First-principles data

gaseous WSF⁻, triplet, anion of: fluorosulfidotungsten | ωB97X-D3(BJ) (remark: a ground state's spin is unsure) | W-S distance: 2.152 Å | W-F distance: 1.934 Å | F-W-S angle: 180 degrees